the aqueous equilibrium C3H5O3⁻ ⇌ C3H4O3²⁻ + H⁺, ligand, in any protonation state: L-lactate by r2SCAN-D4/SMD//B3LYP-D4 with 12 explicit outer waters (remark: the method's mean absolute error on like measurements is 2.0 log units) -> pKa at 25 °C 13.9
the gas-phase dissociation InMeI → InI + CH3 by ωB97M-V//ωB97X-D3(BJ) (remark: not checked against measurements) -> bond dissociation energy at 0 K 0.69 eV